formula, symmetry, case, theory, calculated largest Eg near the Fermi energy [eV], calculated HOMO-LUMO energy gap ΔEHL [eV]
Zn4SnSiO8, I-4, "neutral Zn vacancy, 28-atom cell", DFT (LDA), 1.721, 0.000